| compound | symmetry | system | method | remark | result |
|---|---|---|---|---|---|
| 2H-molybdenum disulfide | P6<sub>3</sub>/mmc | substitutional silicon on the molybdenum site | r²SCAN+rVV10 with HSE06 band edges | - | (0/−1) level relative to the valence band maximum 0.46 eV; (0/−1) level's depth below the conduction band minimum 1.01 eV; (−1/−2) level relative to the valence band maximum 0.82 eV; (−1/−2) level's depth below the conduction band minimum 0.66 eV |
| CH<sub>3</sub>CH<sub>2</sub>I adsorbed on the Ir(111) surface | - | - | r²SCAN+rVV10//rev-vdW-DF2 | the same calculation in rev-vdW-DF2 missed its lab check on binding energies | adsorption free energy in the harmonic approximation at 200 °C and 10 Pa -0.19 eV; adsorption free energy in the harmonic approximation at 300 °C and 10 Pa 0.05 eV; adsorption free energy in the harmonic approximation at 400 °C and 10 Pa 0.29 eV |
| (2×1) reconstruction of clean Si(001) | - | band of the P-H stretch of PH2 bonded to Si (2 modes per cell) at the reacting site after the step PH3(g) → PH2* + H* (at the two atoms of one dimer (bare Si and bare C)), 2.4 nm² per periodic cell | DFT (PBEsol) | not checked against measurements; the product may have lower forms; rough, from few k-points | IR band intensity per simulation cell (sum over both field directions parallel to the surface) 14 km/mol |
| amorphous In-Zn oxide (In:Zn = 2:1) | - | Zn atom (bonded to 4 O; 2.29 Å from the defect) at interstitial H (charge +1; as a hydroxyl; nearest metals Zn at 2.3 Å, In at 2.6 Å, In at 2.7 Å, In at 2.8 Å and In at 2.8 Å) | DFT (r2SCAN) | such values missed their lab check; a learned potential made the glass | ⁶⁷Zn NQCC (C_Q) -20.1 MHz; asymmetry η<sub>Q</sub> of the quadrupole coupling tensor 0.06 |
| amorphous Si<sub>3</sub>N<sub>4</sub> network | - | reaction Si-N + H2 → Si-H + H-N of one molecule with one Si-N bond, for cleavage of one 1.79 Å bond selected for a low transition-state energy, where the attacked Si has 4 N neighbors and the departing N has 3 Si neighbors, with angles of 108° and 123° to the bond at that N | r²SCAN on r²SCAN+rVV10 geometries | not checked against measurements; a learned potential made the glass | pre-reaction complex (PRC) formation energy from the free gas molecule and the empty glass host 0.97 eV |
| SnTaS<sub>2</sub> | P6<sub>3</sub>/mmc | geometry optimized at the r²SCAN level | HSE06 + Boltzmann transport with a constant mean free path | the same calculation in r2SCAN missed its lab check; may not be converged; so anisotropic that a polycrystal's value can lie far from the mean | Hall carrier concentration n<sub>H</sub> at 295 K (from the magnitude of the mean R<sub>H</sub>) 1.44 ×10²² cm⁻³; 295 K Hall mobility per nm of MFP 1.66 cm²/(V s) |
| the reaction HI* + Cl* → HCl* + I* on Cu(111) | - | - | RPBE//rev-vdW-DF2 | no saddle, as the path falls straight to the products; the top lies below the separated reactants or products | activation energy along the proposed path, from separately adsorbed reactants -0.04 eV |
| 2H-molybdenum diselenide | - | substitutional fluorine on the selenium site | G0W0@r²SCAN + r²SCAN+rVV10 relaxation energies | not converged with the cell's size; not checked against measurements | (+1/0) level relative to the valence band maximum 0.74 eV |
| non-crystalline Ti<sub>35</sub>Al<sub>15</sub>N<sub>50</sub> | - | NM calculation | DFT (r2SCAN) | not checked against measurements; a learned potential made the glass | mass density, ρ 4.16 g/cm3; density of states at the Fermi level 0.29 states/(eV atom) |
| amorphous In-Zn-O with In:Zn = 1:3 | - | O atom (bonded to 4 Zn; 3.09 Å from the defect) at an O vacancy holding one H (charge -1; as H on metal; the missing O was bonded to 4 Zn; nearest metals Zn at 1.3 Å, Zn at 1.7 Å, Zn at 1.7 Å, Zn at 2.8 Å and In at 3.3 Å) | DFT (r2SCAN) | such values missed their lab check; a learned potential made the glass; it may ionize in a larger cell; metals trap two of the electrons, and in HSE06 such forms are almost never as stable as charge +1; includes a lasting rearrangement of the glass | ¹⁷O NMR quadrupolar coupling parameter C_Q 2.05 MHz; asymmetry η<sub>Q</sub> of the quadrupole coupling tensor 0.74 |
| low-density a-InGaZnO<sub>4</sub> (ρ = 5.53 g/cm³) | - | Ga atom (with a share of the trapped electrons; neighbours O at 1.89, 1.90 and 1.93 Å; nearest metal Zn at 2.42 Å; 3.73 Å from the defect) at interstitial H (charge -1; as a hydroxyl; nearest metals Zn at 2.4 Å, Zn at 2.6 Å, In at 2.8 Å, Zn at 3.2 Å and In at 3.3 Å) | DFT (r2SCAN) | a learned potential made the glass; metals trap two of the electrons, and in HSE06 such forms are almost never as stable as charge +1 | excess s-electron population in the atomic sphere over that of the same atom in the absence of the defect 0.12 |
| OH-terminated amorphous SiO<sub>2</sub> (4.1 OH nm⁻²) | - | N atom (in a molecule with no bond to the surface; bonded to 2 C and Si; accepting an H bond from O) of intact adsorbed SiH3(NiPr2), surface coverage 0.69 nm⁻² | r²SCAN+rVV10 | one small patch, and a learned potential made the glass; the surface is metastable, as it has a lower form; at best metastable, as a reacted form is lower | length of the shortest nitrogen–carbon bond 1.49 angstrom; distance from N to its farthest bonded C neighbor 1.50 angstrom; N–Si bond length 1.76 angstrom; hydrogen-bond distance to the H of the donor O–H group 1.70 angstrom; Δz above the uppermost heavy atom of the adsorbate-free surface 1.4 angstrom |